ordered Hf1.5Zr0.5N [No. 38], biaxial ε∥ = -3%, (001) plane | PET-OMAD-S (machine-learned potential) | strain-induced change in total energy 35.42 meV per atom | mean biaxial stress (tension positive) -12.15 GPa
Mg2TiGeO6 [R3], +1% uniaxial strain along [0001] | rigid-ion Morse (force field) | strain-induced change in total energy 0.803 meV per atom | uniaxial tensile stress (negative in compression) 2.513 GPa
tungsten molybdenum oxide (W2MoO9) [No. 164], +2.4% biaxial strain in (11-20), no Poisson relaxation | PET-OMat-S (machine-learned potential) | strain-induced change in total energy 24.09 meV per atom | mean biaxial stress (tension positive) 10.66 GPa
NbW3Se4Te4 [No. 6], applied [010]–[100] shear of +4.5% | PBE+D3(BJ) | strain-induced change in total energy 8.787 meV per atom | shearing stress 2.781 GPa
Pb2SSe [P21/m], +2.4% uniaxial strain along [001], other dimensions held | MACE-MPA-0 (machine-learned potential) | strain-induced change in total energy 3.368 meV per atom | uniaxial tensile stress (negative in compression) 1.550 GPa
rubidium titanium fluoride (Rb3TiF7) [No. 127], biaxial ε∥ = +1%, (001) plane | SevenNet-l3i5 (machine-learned potential) | strain-induced change in total energy 0.348 meV per atom | mean biaxial stress (tension positive) 0.290 GPa
Nb5C2N3 [No. 71], biaxial ε∥ = -2.4%, (001) plane | PET-OMAD-S (machine-learned potential) | strain-induced change in total energy 21.98 meV per atom | mean biaxial stress (tension positive) -13.93 GPa
ThCoGa4 intermetallic [No. 63], uniaxial [001] strain of -4.5% | DFT-r2SCAN | strain-induced change in total energy 14.86 meV per atom | uniaxial tensile stress (negative in compression) -6.205 GPa
GeSi2 [I-4m2], -1% biaxial strain in the (001) plane | DFT (LDA) | strain-induced change in total energy 2.168 meV per atom | mean biaxial stress (tension positive) -1.659 GPa
AlGa3P4 [P-43m], +2.4% biaxial strain in the (001) plane, other dimensions held | PET-MAD-S 1.6 (machine-learned potential) | strain-induced change in total energy 12.32 meV per atom | mean biaxial stress (tension positive) 3.878 GPa
Sn3S4Se2 [No. 156], biaxial ε∥ = +1.2%, (0001) plane | PBE+D3(BJ) | strain-induced change in total energy 2.568 meV per atom | mean biaxial stress (tension positive) 1.541 GPa
wurtzite MgS [P63mc], -0.8% biaxial strain in the (0001) plane | DFT-PBEsol | strain-induced change in total energy 0.796 meV per atom | mean biaxial stress (tension positive) -0.709 GPa
In4Al2P3Sb3 [No. 8], biaxial ε∥ = +3%, (001) plane | DFT-PBEsol | strain-induced change in total energy 16.60 meV per atom | mean biaxial stress (tension positive) 3.113 GPa
RuCu4Al10 intermetallic [No. 166], +2.4% biaxial strain in (0001), no Poisson relaxation | MACE-MPA-0 (machine-learned potential) | strain-induced change in total energy 12.52 meV per atom | mean biaxial stress (tension positive) 4.785 GPa
Sr3HfTi2O9 [P-3m1], +1.5% biaxial strain in the (0001) plane | MACE-MPA-0 (machine-learned potential) | strain-induced change in total energy 5.816 meV per atom | mean biaxial stress (tension positive) 4.745 GPa
barium titanium tin oxide (Ba2TiSnO6) [No. 123], -3% biaxial strain in (001), no Poisson relaxation | PET-OMAD-S (machine-learned potential) | strain-induced change in total energy 31.63 meV per atom | mean biaxial stress (tension positive) -13.87 GPa